When WNb2Mo5 (space group I4/mmm) is calculated with hybrid DFT (HSE06), the DOS near E_F (about ±0.2 eV) is 0.373 states/eV per atom.